r2SCAN gives PtDySi [Pnma, #62] an elastic stiffness constant C44 of 92.0 GPa, an elastic stiffness constant C55 of 74.8 GPa and an elastic stiffness constant C66 of 55.7 GPa.